Computed values

Cd4Zn4SSe7 [P3m1], neutral F interstitial, 48-atom cell by DFT-r2SCAN => largest shift of a host atom 0.226 Å